| compound | symmetry | method | remark | formation energy [eV/atom] | observed |
|---|---|---|---|---|---|
| SrAuTeF | P4/nmm | mBEEF | - | -2.0 | - |
| VMgF6 | #225 | GGA-PBEsol | - | -3.1 | - |
| InGa2ScN4 | #25 | HSE06 | - | -0.7 | - |
| PbCu3Pd4 | #139 | PET-MAD-S 1.6 (machine-learned potential) | - | -0.2 | - |
| FeAuClBr3 | #1 | SevenNet-l3i5+D3(BJ) (machine-learned potential) | doubtful: it relaxed to a cell whose proportions differ from the given one's by over 8% | -0.5 | - |
| CdTa4C2As | #187 | GGA-PBEsol | - | -0.5 | - |
| Li3AgLu4Se8 | P-3m1 | r²SCAN | - | -1.8 | - |
| AlAg2Ti3 | #123 | HSE06 | - | 0.0 | - |
| MoTiAs2 | #26 | MS-B86bl | doubtful: it includes the strain energy of another functional's geometry | -0.6 | - |
| YInTeSe | R3m | GGA-PBEsol | - | -1.1 | - |
| AgInTe2 | Amm2 | HSE06 | doubtful: it includes the strain energy of another functional's geometry | -0.3 | AgInTe2 (I-42d): formation enthalpy = -123 kJ/mol |
| Pd2RhY2LaSi3 | #38 | LDA | - | -0.9 | - |
| Ga2Al2Se3Te3 | #10 | optB88-vdW | doubtful: it includes the strain energy of another functional's geometry | -0.5 | - |
| C8H14O6Se2 | P-1 | r2SCAN+D3(BJ)-ATM | - | -0.5 | - |
| PbAg8 | #139 | PET-OMAD-S (machine-learned potential) | - | 0.1 | - |
| Zn4Pd7NiHf4 | #215 | MACE-MPA-0 (machine-learned potential) | - | -0.6 | - |